Calculated properties

HSE06 hybrid DFT predicts that HgPb3Se4 (space group P-43m) (remark: doubtful: the cell and its end members may not have kept one structure) has a mixing enthalpy with respect to F-43m HgSe and F-43m PbSe of 31.95 meV/atom.